* Bi1 Na1 O4 Ti1 [Pca21, #29]: r²SCAN+rVV10 electron effective mass for density of states calculations 3.08 m_0, valence-band DOS effective mass 7.41 m_0, closest approach in energy of the next band to the lowest conduction band in the vicinity of the CBM 0.00 eV, lightest principal electron mass 0.82 m_0, magnitude of the exchange splitting of the conduction band edge 0.00 eV, interband spacing to the next-higher band at the electron band edge 0.00 eV
* MgZnO2 [Cmmm]: r²SCAN+rVV10 electron effective mass for density of states calculations 0.31 m_0, valence-band DOS effective mass 6.04 m_0, closest approach in energy of the next band to the lowest conduction band in the vicinity of the CBM 3.90 eV, lightest principal electron mass 0.30 m_0, maximum directional electron effective mass 0.35 m_0, magnitude of the exchange splitting of the conduction band edge 0.00 eV
* As2 S3 [P63cm, #185]: r²SCAN+rVV10, without spin-orbit coupling, at 300 K electron effective mass for density of states calculations 3.86 m_0, valence-band DOS effective mass 1.94 m_0
* Ac3AuSiSe7 [P63]: r²SCAN+rVV10, without spin-orbit coupling, at 300 K electron effective mass for density of states calculations 1.16 m_0, valence-band DOS effective mass 2.75 m_0
* Cs1 I2 Tb1 Te1 [Pnma, #62]: r²SCAN+rVV10 electron effective mass for density of states calculations 1.37 m_0, valence-band DOS effective mass 2.34 m_0, closest approach in energy of the next band to the lowest conduction band in the vicinity of the CBM 0.00 eV, lightest principal electron mass 0.32 m_0, maximum directional electron effective mass 9.26 m_0, magnitude of the exchange splitting of the conduction band edge 0.00 eV
* Ag1 Al1 Be1 Te3 [P21, #4]: r²SCAN+rVV10, without spin-orbit coupling, at 300 K electron effective mass for density of states calculations 1.29 m_0, valence-band DOS effective mass 0.83 m_0
* C15 N1 Si16 [Pm, #6]: r²SCAN, at 300 K electron effective mass for density of states calculations 0.63 m_0, valence-band DOS effective mass 1.16 m_0
* Al2 Be1 N4 Si1 [Pc, #7]: a calculation of effective masses (r²SCAN on HSE06's structure, without spin-orbit coupling) electron effective mass for density of states calculations 0.96 m_0, valence-band DOS effective mass 1.69 m_0, average hole effective mass 1.08 m_0, closest approach in energy of the next band to the lowest conduction band in the vicinity of the CBM 0.14 eV, lightest principal electron mass 0.39 m_0, maximum directional electron effective mass 0.61 m_0
* HgTe [P3221]: r²SCAN electron effective mass for density of states calculations 0.39 m_0, valence-band DOS effective mass 0.90 m_0, average hole effective mass (r2SCAN) 0.85 m_0, closest approach in energy of the next band to the lowest conduction band in the vicinity of the CBM 1.58 eV, lightest principal electron mass 0.22 m_0, maximum directional electron effective mass 0.42 m_0; vs expt.: HgTe (F-43m): hole mass 0.5 m_e (density-of-states); HgTe (zincblende, F-43m): electron mass 0.028 m_e
* GaCl2F [P63/m]: r²SCAN electron effective mass for density of states calculations 0.73 m_0, valence-band DOS effective mass 20.94 m_0, closest approach in energy of the next band to the lowest conduction band in the vicinity of the CBM 0.48 eV, lightest principal electron mass 0.59 m_0, maximum directional electron effective mass 0.85 m_0, magnitude of the exchange splitting of the conduction band edge 0.00 eV
* BN [R3m]: r²SCAN+rVV10, without spin-orbit coupling, at 300 K electron effective mass for density of states calculations 1.23 m_0, valence-band DOS effective mass 1.52 m_0
* ordered Ge0.6875Si0.3125O2 [P-4, #81]: r²SCAN electron effective mass for density of states calculations 0.55 m_0, valence-band DOS effective mass 9.22 m_0, closest approach in energy of the next band to the lowest conduction band in the vicinity of the CBM 1.20 eV, lightest principal electron mass 0.53 m_0, maximum directional electron effective mass 0.57 m_0, magnitude of the exchange splitting of the conduction band edge 0.00 eV
* Cs3InI4 [Im-3m]: r²SCAN+rVV10 electron effective mass for density of states calculations 1.97 m_0, valence-band DOS effective mass 2.03 m_0, closest approach in energy of the next band to the lowest conduction band in the vicinity of the CBM 0.46 eV, lightest principal electron mass 0.41 m_0, maximum directional electron effective mass 0.41 m_0, magnitude of the exchange splitting of the conduction band edge 0.00 eV
* Pb17BiTi6O36 [Cm]: r²SCAN+rVV10, without spin-orbit coupling, at 300 K electron effective mass for density of states calculations 2.92 m_0, valence-band DOS effective mass 5.01 m_0
* Ag2 Be1 Se4 Si1 [I-4, #82]: r²SCAN electron effective mass for density of states calculations 0.18 m_0, valence-band DOS effective mass 3.11 m_0, closest approach in energy of the next band to the lowest conduction band in the vicinity of the CBM 0.64 eV, lightest principal electron mass 0.18 m_0, maximum directional electron effective mass 0.18 m_0, magnitude of the exchange splitting of the conduction band edge 0.00 eV
* Ca3MgCdO5 [Cm]: r²SCAN, without spin-orbit coupling, at 300 K electron effective mass for density of states calculations 0.39 m_0, valence-band DOS effective mass 7.38 m_0
* O2 Ti1 [Pbcn, #60]: r²SCAN, at 300 K electron effective mass for density of states calculations 2.77 m_0, valence-band DOS effective mass 3.16 m_0
* 9R-SiC: a calculation of effective masses (r²SCAN on HSE06's structure, without spin-orbit coupling) electron effective mass for density of states calculations 0.94 m_0, valence-band DOS effective mass 2.17 m_0, average hole effective mass 1.09 m_0, closest approach in energy of the next band to the lowest conduction band in the vicinity of the CBM 1.04 eV, lightest principal electron mass 0.33 m_0, maximum directional electron effective mass 0.50 m_0; vs expt.: SiC (alpha, wurtzite, P63mc): hole mass 1 m_e (300 K); SiC (phase not stated): electron mass 0.6 m_e
* Ag1 Ga1 O5 Y2 [P31m, #157]: r²SCAN electron effective mass for density of states calculations 0.48 m_0, valence-band DOS effective mass 10.25 m_0, closest approach in energy of the next band to the lowest conduction band in the vicinity of the CBM 1.00 eV, lightest principal electron mass 0.42 m_0, maximum directional electron effective mass 0.53 m_0, magnitude of the exchange splitting of the conduction band edge 0.00 eV
* gamma-Si3N4 [Fd-3m]: a calculation of effective masses (r²SCAN on HSE06's structure, without spin-orbit coupling) electron effective mass for density of states calculations 0.83 m_0, valence-band DOS effective mass 7.16 m_0, average hole effective mass 0.89 m_0, closest approach in energy of the next band to the lowest conduction band in the vicinity of the CBM 0.00 eV, lightest principal electron mass 0.40 m_0, maximum directional electron effective mass 0.40 m_0; vs expt.: Si3N4 (amorphous): electron mass 0.5 m_e (film, approximate value)
* Ba2 Mo1 O6 Pb1 [P21/c, #14]: r²SCAN+rVV10 electron effective mass for density of states calculations 0.80 m_0, valence-band DOS effective mass 0.88 m_0, closest approach in energy of the next band to the lowest conduction band in the vicinity of the CBM 0.07 eV, lightest principal electron mass 0.54 m_0, maximum directional electron effective mass 1.18 m_0, magnitude of the exchange splitting of the conduction band edge 0.00 eV
* rutile ZnF2: r²SCAN+rVV10 electron effective mass for density of states calculations 0.45 m_0, valence-band DOS effective mass 3.96 m_0, lightest principal electron mass 0.43 m_0, maximum directional electron effective mass 0.47 m_0, magnitude of the exchange splitting of the conduction band edge 0.00 eV, minimum splitting between the top two valence bands near the VBM 0.00 eV
* Cs1 Pr1 Te2 [R-3m, #166]: r²SCAN+rVV10 electron effective mass for density of states calculations 1.23 m_0, valence-band DOS effective mass 1.13 m_0, closest approach in energy of the next band to the lowest conduction band in the vicinity of the CBM 1.97 eV, lightest principal electron mass 0.42 m_0, maximum directional electron effective mass 0.66 m_0, magnitude of the exchange splitting of the conduction band edge 0.00 eV
* Ga1 Mg9 Se12 Zn2 [Cm, #8]: r²SCAN, without spin-orbit coupling, at 300 K electron effective mass for density of states calculations 0.61 m_0, valence-band DOS effective mass 3.70 m_0
* K1 Li2 Nb1 S4 [I-42m, #121]: r²SCAN+rVV10 electron effective mass for density of states calculations 1.98 m_0, valence-band DOS effective mass 2.39 m_0, closest approach in energy of the next band to the lowest conduction band in the vicinity of the CBM 0.06 eV, lightest principal electron mass 1.06 m_0, maximum directional electron effective mass 2.85 m_0, magnitude of the exchange splitting of the conduction band edge 0.00 eV
* F6 Sn1 Sr1 [P42/m, #84]: r²SCAN electron effective mass for density of states calculations 0.68 m_0, valence-band DOS effective mass 10.74 m_0, closest approach in energy of the next band to the lowest conduction band in the vicinity of the CBM 0.86 eV, lightest principal electron mass 0.67 m_0, maximum directional electron effective mass 0.75 m_0, magnitude of the exchange splitting of the conduction band edge 0.00 eV
* C1 N2 Zn1 [I-4m2, #119]: a calculation of effective masses (r²SCAN on HSE06's structure, without spin-orbit coupling) electron effective mass for density of states calculations 0.67 m_0, valence-band DOS effective mass 2.37 m_0, average hole effective mass 0.92 m_0, closest approach in energy of the next band to the lowest conduction band in the vicinity of the CBM 3.26 eV, lightest principal electron mass 0.59 m_0, maximum directional electron effective mass 0.90 m_0
* C3 La2 N6 [R-3c, #167]: a calculation of effective masses (r²SCAN on HSE06's structure, without spin-orbit coupling) electron effective mass for density of states calculations 1.41 m_0, valence-band DOS effective mass 13.86 m_0, average hole effective mass 3.33 m_0, closest approach in energy of the next band to the lowest conduction band in the vicinity of the CBM 0.05 eV, lightest principal electron mass 1.19 m_0, maximum directional electron effective mass 1.58 m_0
* NaLi5MgTe4 [Pmmn]: r²SCAN electron effective mass for density of states calculations 0.59 m_0, valence-band DOS effective mass 2.29 m_0, average hole effective mass (r2SCAN) 1.15 m_0, closest approach in energy of the next band to the lowest conduction band in the vicinity of the CBM 0.00 eV, lightest principal electron mass 0.38 m_0, maximum directional electron effective mass 0.43 m_0
* As6 O25 Si5 [R-3, #148]: r²SCAN+rVV10 electron effective mass for density of states calculations 0.54 m_0, valence-band DOS effective mass 6.93 m_0, closest approach in energy of the next band to the lowest conduction band in the vicinity of the CBM 1.28 eV, lightest principal electron mass 0.54 m_0, maximum directional electron effective mass 0.56 m_0, magnitude of the exchange splitting of the conduction band edge 0.00 eV
* Al1 Ga1 O3 [Pna21, #33]: r²SCAN+rVV10 electron effective mass for density of states calculations 0.34 m_0, valence-band DOS effective mass 12.95 m_0, closest approach in energy of the next band to the lowest conduction band in the vicinity of the CBM 2.14 eV, lightest principal electron mass 0.34 m_0, maximum directional electron effective mass 0.34 m_0, magnitude of the exchange splitting of the conduction band edge 0.00 eV
* Be1 O2 Zn1 [Pna21, #33]: r²SCAN electron effective mass for density of states calculations 0.39 m_0, valence-band DOS effective mass 3.04 m_0, closest approach in energy of the next band to the lowest conduction band in the vicinity of the CBM 3.37 eV, lightest principal electron mass 0.38 m_0, maximum directional electron effective mass 0.43 m_0, magnitude of the exchange splitting of the conduction band edge 0.00 eV